First-principles data

Q: What does SCAN give for CdGeTeO₆ (No. 149)?
A: The electron effective mass is 0.27 mₑ.

Task: estimate the DFT-PBEsol result for TeO₂ (tellurium dioxide) (No. 46).
Answer: electron effective mass 0.45 mₑ

Task: estimate the r2SCAN+rVV10 result for ordered Mo₀.₅W₀.₅Te₂ (No. 187) (remark: doubtful).
Answer: electron effective mass 0.48 mₑ

Task: estimate the DFT-r2SCAN result for ScInO₃ (No. 31).
Answer: electron effective mass 0.37 mₑ